La4Au3Sn (Pmm2) by r²SCAN => magnetic moment 0.04 μB/atom
Pd4SnSe8 (F-43m) by r²SCAN => N(E_F) including spin-orbit coupling 0.76 per eV per atom